Computed values

Si(100)-(2×1), with one F on each dimer atom, surface Si atom (bonded to F and 2 Si, and to C of the adsorbate; 1.4 Å below the adsorbate-free surface's top heavy atom) beside reacted HCOOH (inserted into a surface Si-Si bond), coverage 0.85 per nm² by r2SCAN+rVV10 (remark: other products may be lower) => bond length Si-F 1.61 Å, shortest bond length Si-Si 2.34 Å, longest bond length Si-Si 2.36 Å, bond length Si-C (to the adsorbate) 1.93 Å